Simulation summary

crystal & system & method & remark & workfunction [eV] \\
\hline
In$_{2}$O (indium oxide) & atomically thin sheet & r2SCAN+D3(BJ) & doubtful & 4.2 \\
SnZnS$_{2}$ (tin zinc sulfide) & atomically thin sheet, two layers, parallel, S over S & DFT-LDA & doubtful & 3.6 \\
HfBiTe & sheet, two layers, turned 180°, Te over Bi & N12-SX & doubtful & 4.4 \\
TaS$_{2}$ (tantalum sulfide) & atomically thin sheet, two layers, turned 180°, S over S & DFT-LDA & - & 6.3 \\
NiTe & sheet & vdW-DF2 & doubtful & 5.0 \\
TaSe$_{2}$ (tantalum selenide) & atomically thin sheet, two layers, turned 180°, Se over Se & r2SCAN+rVV10 & - & 4.8 \\
ZnSnO$_{3}$ (zinc tin oxide) & atomically thin sheet & DFT-LDA & doubtful & 5.6 \\
Ni$_{3}$GeTe$_{2}$ & atomically thin sheet & DFT-LDA & - & 4.6 \\
ordered GeSe$_{0.5}$Te$_{0.5}$ & atomically thin sheet, two layers, parallel, Se over a deeper Ge & hybrid DFT (HSE06) & doubtful & 3.3 \\